rev-vdW-DF2 predicts that the band of the bend of OH bonded to Si (mixed with the Si-O stretch of OH bonded to Si; motion of the slab's own bonds; 2 modes per cell) at the reacting site before the step O-H* + SiMe3(NEt2) → O-SiMe2(NEt2)* + CH4 on hydroxylated (101) face of α-cristobalite SiO2 with 4.9 OH nm⁻² present as single silanols (in-plane cell area of 1.6 nm²) (remark: not checked against measurements) has an out-of-plane IR intensity per cell of 27 km/mol.